First-principles data

With DFT (r2SCAN), we obtain for Mg2Zn2STe3 in Cm a lowest zone-centre optic mode frequency (negative when imaginary) of 44.52 cm^-1, an orientationally averaged electronic relative permittivity εr,∞ of 5.938 and a direction-averaged n(0) of 2.437.
Calculations on InSbO₄ in #63 (at the lattice parameters of InAsO₄) with MACE-MPA-0 (machine-learned potential) yield a lowest zone-centre optic mode frequency (negative when imaginary) of 90.67 cm^-1.